Calculated properties

N substituting for O, with H added, near the a-Al2O3/a-InGaZn4O7 interface, 6.4 Å into the a-InGaZn4O7 from interface 1; HISS (remark: one site in one model; a metastable level in HSE06; includes a wider rearrangement of the stack; its depth differs with its charge; the same calculation in HSE06 missed its lab check); defect level (+3/+2) above E_V of a-InGaZn4O7 1.95 eV